Computed values

* Fe_Ga point defect close to the interface of amorphous Al2O3 on amorphous InGa3Zn2O8, at a depth of 0.4 Å in amorphous InGa3Zn2O8 from interface 1, 4-fold coordinated by O: TASK (remark: one site in one model; the glass itself may hold the carrier; includes a wider rearrangement of the stack; not converged with the cell's size; an unsure charge correction) Et − Ev (+3/+2), a-InGa3Zn2O8 0.15 eV, Et − Ev (+2/+1), a-InGa3Zn2O8 0.35 eV, Et − Ev (+1/0), a-InGa3Zn2O8 0.42 eV
* HfO2 (space group Pca2_1), H interstitial next to an Y substitutional on Hf, charge +1, spin 1/2, about C1 symmetry, nucleus: Hf with 7 O at 2.09 to 2.25 Å, 2.1 Å from the atom with the most spin: DD-PBE0 on HSE06 geometries (remark: the electron may be partly the host's own; the isotropic part lacks core polarization) isotropic hyperfine coupling constant of ¹⁷⁷Hf -17.6 MHz, axial part (A∥ − A_iso)/2 of the ¹⁷⁷Hf hyperfine tensor -0.59 MHz
* cubic BAs, antisite As on the B sublattice next to antisite As on the B sublattice, charge-state-specific ground-state geometry: hybrid DFT (HSE06) (remark: not checked against measurements) lowest of the three principal elastic dipole components, charge +1, Fermi level pinned to the VBM (positive = lattice dilation) 20.9 eV, second-largest principal value of the elastic dipole tensor Pij at q = +1 with the Fermi level at the valence band edge (positive sign for expansion) 32.3 eV, P1 in the +1 charge state for EF = Ev (elastic dipole principal values ordered P1 ≥ P2 ≥ P3, positive for dilatation of the crystal) 38.1 eV
* hydroxylated bixbyite Y2O3(111) surface with 3.1 bridging OH groups per nm², C atom (in C5HF6O2; bonded to H and 2 C) of reacted hexafluoroacetylacetone (enol) (split into C5HF6O2 (on Y) and H (on O)), at a coverage of 0.52/nm²: r2SCAN ΔSCF on r2SCAN+rVV10 geometries (remark: not checked against measurements; other products may be lower) initial-state part of the C 1s shift (relative to C bonded to H and 2 C in gaseous Hhfac) -1.27 eV
* α-cristobalite SiO2(101) with 4.9 single silanols per nm², C atom (in C12H21O5Ti; bonded to 3 C and Ti; C-C 1.38 to 1.52 Å, C-Ti 2.65 Å; one of 2 alike) of the adsorbed product of the step O-Ti(C5Me5)(OMe)2* + O3 → O-Ti(OMe)2(C5Me5O3)* (earlier: Ti(C5Me5)(OMe)3 binds at O-H and loses OMe as MeOH), coverage 0.61 per nm²: r2SCAN on r2SCAN+rVV10 geometries (remark: the product may have lower forms) ground-state q_Bader(C) -0.12 e, Q_Bader of C (final state, incl. core-hole charge) -1.21 e, number of electrons gained by the adsorbate on core-hole formation from Bader analysis, which overestimates the charge transfer 0.12, spread of initial-state C 1s binding-energy shifts over like sites (maximum minus minimum) 0.34 eV
* SiH3N(CH3)2 adsorbed on Si-terminated MnP-type RhSi(011) (axes b < a < c) precovered with 3.8 N(CH3)2 per nm², simulation cell of 1.58 nm² in the surface plane: rev-vdW-DF2 (remark: this method missed its lab check on clean surfaces; an adsorbed state may be short-lived; it may split as it lands) adsorption energy E_ads (negative = bound) -0.35 eV
* Al0.25Ga0.75N(0001)–Al2O3 interface structure, O atom (bonded to 3 Al at 1.71 to 1.83 Å; 4.4 Å from the defect's centre; 5.0 Å into the amorphous Al2O3 from the interface at the Ga face (0001) of Al0.25Ga0.75N) at an O vacancy (charge +2; 3.6 Å into the amorphous Al2O3 from the interface at the Ga face (0001) of Al0.25Ga0.75N) in a stack: HSE06 ΔSCF (remark: atoms' shifts narrowly missed their lab check; one small model of the interface; the glass has partly ordered; includes a wider rearrangement of the stack) EB(O 1s, with defect) − EB(O 1s, same atom without defect) 0.63 eV
* HfC (space group Fm-3m), Cd interstitial: RPBE on r2SCAN geometries (remark: not checked against measurements; it pushes an atom of C off its site) solution energy of Cd relative to bulk Cd 9.09 eV
* the reaction O2* → 2 O* on Ru(10-15) precovered with 1.2 dmbd per nm², 1.69 nm² cell, dmbd: 2,3-dimethylbutadiene: r2SCAN+rVV10//rev-vdW-DF2 (remark: not checked against measurements; an adsorbed state may be short-lived; it may split as it lands) reaction energy for separately adsorbed reactants and products -3.95 eV
* diamond cubic Si (space group Fd-3m), Au on Si's site next to Bi on Si's site, in its lowest form at each charge: hybrid DFT (HSE06) (remark: the spin is unsure) lowest of the three principal elastic dipole components, charge +1, Fermi level pinned to the VBM (positive = lattice dilation) 4.1 eV, second-largest principal value of the elastic dipole tensor Pij at q = +1 with the Fermi level at the valence band edge (positive sign for expansion) 12.2 eV, P1 in the +1 charge state for EF = Ev (elastic dipole principal values ordered P1 ≥ P2 ≥ P3, positive for dilatation of the crystal) 17.9 eV
* amorphous In-Ga-Zn oxide (In:Ga:Zn = 2:3:1), O atom (bonded to 4 In at 2.11 to 2.33 Å), defect-free, quenched sample 7: r2SCAN with semicore states (remark: such values missed their lab check; a learned potential made the glass) C_Q (e²qQ/h) of ¹⁷O -1.65 MHz
* β-Si3N4, P substitutional on Si next to a Hf substitutional on Si, charge 0, spin 1/2, about C1 symmetry, nucleus: N with 1 P at 1.57 Å, 1 Si at 1.72 Å and 1 Hf at 2.04 Å, 2.04 Å from the atom with the most spin: r2SCAN on HSE06 geometries (remark: this charge is never the stable one; in a test radical the isotropic part was over 25% off the all-electron value) ¹⁴N isotropic hyperfine coupling constant 25.0 MHz, ¹⁴N anisotropic hyperfine constant b (A∥ = a + 2b) 0.75 MHz
* individual Mg atom on an uncovered TiC(100) substrate, prior to any reaction with the substrate: RPBE (remark: the same calculation in r2SCAN+rVV10 missed its lab check) binding energy relative to the free atom (positive = bound) 0.46 eV
* reactant complex for gas-phase abstraction from Ta(CH3O)5 by OH to give Ta(CH3O)4(HCHO) and H2O, spin multiplicity 2: ωB97X-D3(BJ) distance between the C and H atoms whose bond is broken in the reaction 1.10 Å, Mayer bond order (MBO) of the C–H bond cleaved during the reaction 0.95, r_O–H (bond formed during the reaction) 2.41 Å, MBO(O–H) for the bond formed during the reaction 0.02
* HfZrO4 (space group Pc), H interstitial next to a W substitutional on Hf, total magnetization (μB): 0 for q = +3, 1 for q = +2: DD-r2SCAN (remark: the pair isn't bound at some charges; from an extrapolated curve; such barriers missed their lab check, and real ones can be far lower) classical barrier to electron trapping by the defect in charge state +3, from configuration-coordinate curves 1.40 eV
* gaseous IrCl(CO)3, name: tricarbonylchloroiridium: binary-encounter-Bethe (BEB) theory on G0W0 levels//ωB97X-D3(BJ) (remark: not checked against measurements) ⟨σ_ion v⟩ for Maxwellian electrons at kT_e = 2 eV 5.8e-16 m³/s, ⟨σ_ion v⟩ for Maxwellian electrons at kT_e = 3 eV 4.3e-15 m³/s, ⟨σ_ion v⟩ for Maxwellian electrons at kT_e = 5 eV 2.6e-14 m³/s, ⟨σ_ion v⟩ for Maxwellian electrons at kT_e = 10 eV 1.3e-13 m³/s